Computed values

r²SCAN+rVV10 gives CO2 adsorbed on amorphous HfO2 with 6.7 F per nm² (coverage 0.84 per nm², intact) (remark: one small patch, and a learned potential made the glass; the surface is metastable, as it has a lower form; a bond of the surface opens) an adsorption-induced deformation energy of the surface of 0.13 eV, an adsorbate distortion energy of 0.02 eV, an interaction energy of adsorbate and substrate frozen in their adsorbed geometries of -0.77 eV, a non-local dispersion part of the adsorption energy of -0.14 eV, a zero-point energy change upon adsorption (ΔZPE) of 0.03 eV and a highest harmonic vibrational frequency of the adsorbate of 2423 cm^-1.
r²SCAN + T-matrix and Boltzmann transport gives a Pt interstitial in diamond-cubic germanium (space group Fd-3m) (neutral, 1e20 defects/cm³) (remark: this method missed its lab check) a mean phonon-defect scattering rate τ⁻¹ at 0.5 THz from the force-constant perturbation VK alone of 0.023 ns⁻¹, a mean phonon-defect scattering rate τ⁻¹ at 1 THz from the force-constant perturbation VK alone of 0.52 ns⁻¹, a mean phonon-defect scattering rate τ⁻¹ at 1.5 THz from the force-constant perturbation VK alone of 53 ns⁻¹, a mean phonon-defect scattering rate τ⁻¹ at 2 THz from the force-constant perturbation VK alone of 63 ns⁻¹, a mean phonon-defect scattering rate τ⁻¹ at 3 THz from the force-constant perturbation VK alone of 100 ns⁻¹ and a mean phonon-defect scattering rate τ⁻¹ at 4 THz from the force-constant perturbation VK alone of 58 ns⁻¹.
r²SCAN ΔSCF gives substitutional Au on the Si site in 4H-silicon carbide (space group P6_3mc) (4H polytype, charge -3, on the Si site with 4 C at 1.89 to 1.90 Å, atom: Si with 4 C at 1.79 to 1.91 Å, 3.1 Å from the defect) (remark: such values missed their lab check; the frozen core may make Si's shifts 10 to 20% too large) a ΔEB(Si 2p) relative to the same site in the perfect lattice of -1.45 eV, a Si 2p XPS chemical shift vs. the mean of all silicon sites in the defect-free crystal of -1.43 eV, a Si 2p initial-state CLS vs. the equivalent site in defect-free bulk of -1.42 eV and a ΔEB(Si 2p) due to final-state effects (vs. the same site in the pristine host) of -0.03 eV.
r²SCAN ΔSCF on r²SCAN+rVV10 geometries predicts that a Hf atom (bonded to 4 I, and to 2 O of the surface) of intact adsorbed HfI4 on bare (-111) surface of monoclinic ZrO2 (coverage 0.75 per nm²) (remark: not checked against measurements; less sure for a transition metal in a compound) has a Hf 4f7/2 BE shift from Hf with 4 bonded I neighbors in HfI4 vapor of -1.64 eV, a ΔBE_initial(Hf 4f7/2) vs. Hf bonded to 4 I in HfI4(g) of -0.78 eV and a Hf 4f7/2 final-state shift (screening part only) vs. Hf bonded to 4 I in HfI4(g) of -0.86 eV.
harmonic transition-state theory on rev-vdW-DF2 predicts that the dissociation of adsorbed SiI2N(CH3)2 to adsorbed SiIN(CH3)2 and I on Sc/Si-terminated ScSi(010) (unit cell with c < a < b) (remark: this method missed its lab check on barriers; the saddle is mainly another motion than the bond's breaking; a reactant or product has no intact minimum) has a log10 k_fwd (s⁻¹) at 200 °C of 11.7, a log10 k_fwd (s⁻¹) at 300 °C of 11.8 and a log10 k_fwd (s⁻¹) at 400 °C of 11.9.
rev-vdW-DF2 predicts that Pd in place of one Si atom 1.4 Å below the Si-terminated MnP-type RhSi(011) surface (axes b < a < c, Pd relaxes off the site) has a perpendicular height of palladium measured from the outermost atoms of the clean surface of 0.70 angstrom, an off-site relaxation distance of palladium of 2.08 angstrom, a distance between Pd and the closest Si atom of 2.30 angstrom, a distance between Pd and the closest Rh atom of 2.62 angstrom, a net Bader charge of Pd of -0.36 e and a maximum host-atom displacement of 0.18 angstrom.
transition-state theory on HSE06-D3(BJ)//r²SCAN+rVV10 gives the reaction H* + H* → H2(g) (recombinative desorption) at two top atoms that face each other across a trough (Al-H and As-H) on (110) face of AlAs, otherwise bare (1.36 nm² cell) (remark: r2SCAN+rVV10 missed its lab check on barriers) a log₁₀(k/s⁻¹) for barrier crossing at 400 °C of 8.5, a log₁₀(k/s⁻¹) for barrier crossing at 550 °C of 9.3 and a log₁₀(k/s⁻¹) for barrier crossing at 700 °C of 9.9.
RPBE//rev-vdW-DF2 gives adsorbed RhCl(CO)2 on Rh(211) with preadsorbed O at 7.5 atoms/nm² (1.07 nm² cell) (remark: the same calculation in rev-vdW-DF2 missed its lab check on clean surfaces; the layer rearranges into a higher form than its reference, and a lower one may exist; an adsorbed state may be short-lived; it may split as it lands) a change in adsorption energy relative to the clean surface (positive = weaker binding) of 1.66 eV.
HSE predicts that the complex formed by substitutional Ge on the Al site and a N-site vacancy in wurtzite aluminum nitride (space group P6_3mc) (charge -3, spin 1/2, about Cs symmetry, nucleus: N with 4 Al at 1.80 to 2.14 Å, 3.0 Å from the atom with the most spin) has an isotropic part of the nitrogen-14 hyperfine tensor of 4.93 MHz, a dipolar hyperfine coupling T of ¹⁴N (A∥ = A_iso + 2T) of 1.08 MHz, a ¹⁴N nuclear quadrupole coupling constant of -0.52 MHz, an asymmetry of the EFG tensor of 0.01, a net spin within the atom's Voronoi cell of 0.022 electrons and a site-projected net spin of s character (PAW sphere) of 0.002 electrons.
r²SCAN-D4//ωB97X-D3(BJ) gives the gas-phase protolysis Ru(acac)3 + HI → Ru(acac)2I + Hacac (Hacac: acetylacetone (enol), acac: acetylacetonate) (remark: the same calculation in ωB97M-V missed its lab check on activation energies) an enthalpic barrier at 298 K from infinitely separated reactants along the doublet reaction path of 54.2 kJ mol⁻¹.
r²SCAN+rVV10 predicts that the reaction Ga(C2H5)3(g) → Ga(C2H5)2* + C2H5* (dissociative adsorption; Ga(C2H5)2 goes to the P atom and C2H5 to the In atom) at two bonded surface atoms (bare In and bare P) on bare InP(110) (1.47 nm² cell) has a post-reaction bond distance R(Ga-P) of the newly formed bond of 2.33 angstrom and a post-reaction bond distance R(C-In) of the newly formed bond of 2.19 angstrom.
PBE0-D3(BJ)/SMD//B3LYP-D4 gives breaking of the Si-O bond of Si(OH)3-OH by HF and H3PO4 together in aqueous medium (3 further explicit waters, etchant at 1 mol/L, its parts already together, associative path) (remark: this method missed its lab check) a G(INT2, adduct) − G(separated reactants) at 25 °C of 16.7 kJ mol⁻¹ and a relative Gibbs energy of intermediate 3 (adduct, 25 °C, separated reactants = 0) of 21.2 kJ mol⁻¹.
rev-vdW-DF2 gives the decomposition of MoF* to Mo* and F* on the (110) surface of Mo3Si, Si-terminated and precovered with 14.8 Si per nm² (1.35 nm² cell) (remark: this method missed its lab check on clean surfaces' barriers; the surface itself rearranges; the layer rearranges into a higher form than its reference, and a lower one may exist; an adsorbed state may be short-lived; the layer has a lower arrangement that the search missed; the barrier may be too high, as the path starts above the reactants' lowest state; the saddle has no imaginary mode on a rigid slab; a lower path, on which other bonds change too, may exist) an activation barrier for the back reaction starting from separately adsorbed products of 0.74 eV.
r²SCAN on r²SCAN+rVV10 geometries gives the reaction Zr-O + NH3 → Zr-NH2 + H-O of one molecule with one Zr-O bond in a-ZrSiO4 (at one 1.93 Å bond picked for a low transition state and for a low product, with the attacked Zr bonded to 7 O, and the leaving O to 2 Zr at an angle of 116° to the bond) (remark: the same calculation in r2SCAN+rVV10 missed its lab check on reaction energies; a learned potential made the glass; other bonds change too; the search is unsure in glasses with a metal; the attacked bond doesn't fully break) a net reaction energy E_rxn (reference: molecule in vacuum and empty glass matrix, negative values favorable) of -0.47 eV.
r²SCAN+rVV10 gives the reaction Ge-Se + H2 → Ge-H + H-Se of one molecule with one Ge-Se bond in a-GeSe (at one 2.4 Å bond picked for a low product, with the attacked Ge bonded to 4 Se, and the leaving Se to 2 Ge at an angle of 94° to the bond, in the product) (remark: a learned potential made the glass) a Ge···Se separation of the attacked centre and the leaving atom of 3.80 angstrom, a distance between the attacked Ge and the attacking H of the molecule of 1.53 angstrom, a distance between the attacking H of the molecule and the transferred H of 3.44 angstrom and an internuclear distance r from the migrating H to the leaving-group Se of 1.50 angstrom.
HSE06-D3(BJ)//r²SCAN+rVV10 predicts that the reaction GeH3SiH3(g) → GeH2SiH3* + H* (dissociative adsorption) at neighbouring atoms of two dimers in one row (bare Si and bare Si) on H/Si(001)-(2×1), H-covered everywhere but the reaction site (2.36 nm² cell) (remark: not checked against measurements) has an E_ads before reaction (negative = bound) of -0.62 eV and an E_rxn (product vs. separated reactants) of -2.95 eV.
TASK on r²SCAN geometries predicts that α-Ga2O3 (R-3c) with Hf/(Hf+Ga) = 6.25% (2.6×10²¹ cm⁻³) (periodic array of neutral dopants, at the undoped r2SCAN lattice, no spin-orbit coupling) (remark: not checked against measurements) has a free-electron count per dopant of 1.
r²SCAN+rVV10 gives an orthorhombic (Pca2_1) ZrO2(111) ferroelectric capacitor with Ru(0001) electrodes at zero bias (6 cation planes thick, hcp Ru strained to fit the film, abrupt single-domain model, polarization counted from cubic fluorite, with 1/2 O removed and 1/2 F added for each outermost cation at its top interface, polarized toward the top interface, planes counted from the interface that the polarization points away from) (remark: not checked against measurements) an out-of-plane polar shift between the cation and anion sublattices at cation layer 1 of 0.16 angstrom, an out-of-plane polar shift between the cation and anion sublattices at cation layer 2 of 0.19 angstrom, an out-of-plane polar shift between the cation and anion sublattices at cation layer 3 of 0.18 angstrom, an out-of-plane polar shift between the cation and anion sublattices at cation layer 4 of 0.18 angstrom and an out-of-plane polar shift between the cation and anion sublattices at cation layer 5 of 0.18 angstrom.
GGA-PBEsol gives the band of the skeletal bend at Mo bonded to Cl and four O (mixed with the skeletal bend at Ga bonded to Cl and three O; one mode per cell) at the reacting site after the step MoO2Cl2 → MoO2Cl* + Cl* on β-Ga2O3(010) with no adsorbed species (1.4 nm² cell) (remark: not checked against measurements; other bonds also changed, which the equation doesn't show; the product may have lower forms; less sure, as it couples to atoms that were held; rough, from few k-points) a total in-plane IR intensity per cell (both components added) of 50 km/mol.
HSE06 on r²SCAN geometries gives an O atom (bonded to 1 Ga and 2 Zn; 3.21 Å from the defect) (the higher in coupling of 2 such) at two interstitial H from a split H2 (charge 0; as one H on metal and a hydroxyl; the metals nearest to either H are Zn at 1.7 Å, Zn at 1.7 Å, Zn at 2.3 Å, Ga at 2.4 Å and Ga at 2.6 Å) in amorphous InGaZnO4 with a low mass density of 5.53 g cm⁻³ (remark: such values missed their lab check; a learned potential made the glass) a ¹⁷O QCC (C_Q) of 5.82 MHz.
HSE06-D3(BJ)//r²SCAN+rVV10 gives the reaction NH3(g) + CH3* → NH2* + CH4(g) (exchange with a surface group; the molecule's H atom bonds to the surface group's C atom, and the rest of the molecule stays on the surface) at a surface Ga atom on otherwise uncovered (10-10) surface of Al0.5Ga0.5N (a neighbouring N bears H, 1.27 nm² cell) (remark: not checked against measurements; a higher saddle may lie on the way; one random arrangement of the alloy; the barrier may be largely the molecule's release from another site; the saddle covers only a later part of the step; the saddle covers only part of the step) an Eb,rev referenced to the adsorbed products of 0.59 eV.
HSE06 on r²SCAN geometries predicts that an O atom (bonded to 1 In, 1 Ga and 1 Zn; 3.36 Å from the defect) at an O vacancy (charge 0; the missing O was bonded to 3 In and 1 Zn; nearest metals In at 1.9 Å, In at 2.2 Å, Zn at 2.5 Å, In at 2.6 Å and Ga at 3.2 Å) in amorphous indium gallium zinc oxide with an atomic ratio of In:Ga:Zn = 4:1:1 (remark: such values missed their lab check; a learned potential made the glass) has a ¹⁷O QCC (C_Q) of 4.76 MHz.
RPBE on r²SCAN geometries gives amorphous W39Si23N38 with one added Nb atom (relaxed from the largest voids, mean over sites) (remark: the same calculation in r2SCAN missed its lab check; a learned potential made the glass; the glass settled further at some sites; other atoms move most in some hops; an estimate, as the glass settled further at some sites; single hops understate the barrier to diffusion) a dissolution energy at the saddle point of the lowest-barrier hop, relative to bulk Nb of 0.94 eV.
HSE06 ΔSCF on r²SCAN+rVV10 geometries predicts that a surface O atom (bonded to H and 2 Ti; level with the adsorbate-free surface's top heavy atom) beside reacted HCOOH (split into CHO2 (on Ti) and H (on O)) on clean rutile TiO2(110) (coverage 0.87 per nm²) (remark: other products may be lower) has an O 1s BE (vs. E_vac of the adsorbate-free surface, one-point calibration to experiment) of 537.41 eV and an O 1s core-level shift with respect to the substrate line of 1.27 eV.
r²SCAN predicts that an O atom (bonded to 2 In and 1 Zn; 2.45 Å from the defect) at an O vacancy with one H 2.2 Å away (charge -1; as H on metal; the missing O was bonded to 3 In and 1 Ga; the metals nearest to the vacant site are Ga at 1.6 Å, In at 2.2 Å, In at 2.5 Å, In at 2.5 Å and Ga at 3.4 Å) in amorphous indium gallium zinc oxide with an atomic ratio of In:Ga:Zn = 2:1:2 (remark: such values missed their lab check; a learned potential made the glass; it may ionize in a larger cell; metals trap two of the electrons, and in HSE06 such forms are almost never as stable as charge +1) has a ¹⁷O QCC (C_Q) of 4.52 MHz and an asymmetry ηQ of the quadrupole coupling tensor of 0.41.
r²SCAN gives substitutional Be on the Al site in Ru2Al3 (space group I4/mmm) (the lowest of the inequivalent sites) (remark: not checked against measurements) a dissolution energy of Be with elemental bulk Be and Al as reference states of 0.97 eV.
PBEsol on HSE06 geometries gives the complex formed by substitutional Fe on the Ga site and substitutional Zn on the Ga site in alpha-gallium nitride (charge -1, spin 5/2, about Cs symmetry) a net spin magnetization summed over all Fe sites of 3.81 electrons, a net spin magnetization summed over all Ga sites of 0.17 electrons, a net spin magnetization summed over all N sites of 0.99 electrons and a net spin magnetization summed over all Zn sites of 0.02 electrons.
RPBE//r²SCAN+rVV10 predicts that the reaction GeH4(g) → GeH3* + H* (dissociative adsorption; GeH3 goes to the Ga atom and H to the As atom) at two bonded surface atoms (bare Ga and bare As) on clean GaAs (110) (1.35 nm² cell) (remark: r2SCAN+rVV10 missed its lab check on barriers) has a barrier height referenced to the adsorbed state of 1.19 eV, a ΔE‡ measured from the infinitely separated reactants of 1.32 eV, a reverse barrier height Eb,rev of 0.77 eV and a max(Ej − Ei) over all states i and later states j of the reaction path of 1.32 eV.
ωB97M-V//r²SCAN+rVV10 predicts that W(CO)6 on the rutile SnO2(110) facet, hydroxylated with 4.7 terminal and 4.7 bridging OH per nm² (coverage 0.78 per nm², intact) (remark: not checked against measurements; depends on the slab's thickness) has an adsorption energy E_ads (negative = exothermic) of -0.46 eV.
HSE06 on r²SCAN geometries gives interstitial Be at the core of the 90° Shockley partial dislocation with Sb core atoms in gallium antimonide (space group F-43m) (Burgers vector 1/6⟨112⟩, line along ⟨110⟩, glide plane (111), core structure: glide set, with the double-period reconstruction, one defect per 17.3 Å of line) (remark: the same calculation in r2SCAN missed its lab check in Si; the core shifts or is rebuilt, so it depends on the defects' spacing; includes the potential of a charged line, which depends on the cell; an electronic state is unsure) a defect–dislocation binding energy at EF = EV + 0.1 eV, positive for attraction of 0.62 eV and a defect–dislocation binding energy at EF = EV + 0.58 eV, positive for attraction of 1.56 eV.
r²SCAN on HSE06 geometries predicts that Hf on Si's site next to interstitial Cu in alpha-quartz SiO2 (space group P3221) (charge 0, spin 1/2, about C1 symmetry, nucleus: O with 2 Si at 1.63 to 1.64 Å and 1 Cu at 2.14 Å, 2.14 Å from the atom with the most spin) (remark: this charge is never the stable one; in a test radical the isotropic part was over 25% off the all-electron value) has an isotropic ¹⁷O hyperfine constant A_iso of -30.6 MHz and a ¹⁷O dipolar hyperfine coupling T (A∥ = a_iso + 2T) of -2.49 MHz.
HSE gives the complex formed by substitutional Al on the Y site and substitutional Al on the Y site in bixbyite yttria (charge -1, spin 1/2, on the Y site with 6 O at a mean 2.28 Å and the Y site with 6 O at a mean 2.28 Å, about C1 symmetry, nucleus: Y with 6 O at 2.24 to 2.39 Å, 3.83 Å from the atom with the most spin) a net spin within the atom's Voronoi cell of 0.120 electrons, a site-projected net spin of s character (PAW sphere) of 0.005 electrons, a p-orbital spin population in the atom's PAW sphere of 0.017 electrons, a d-orbital spin population in the atom's PAW sphere of 0.052 electrons and a f-orbital spin population in the atom's PAW sphere of 0.004 electrons.